DFT results

[B2GP-PLYP-D3(BJ)//ωB97X-D3(BJ)] gas-phase DEA pathway from Pb(OH)₂ to the fragment anion OH⁻ and its neutral counterpart Pb(OH) (remark: not checked against measurements): 0 K thermochemical threshold energy = 1.67 eV
[r2SCAN-D4//ωB97X-D3(BJ)] electron-induced dipolar dissociation of gaseous Ti(SH)₄ into Ti(SH)₃⁺ and SH⁻ (remark: not checked against measurements): 0 K thermochemical threshold energy = 8.58 eV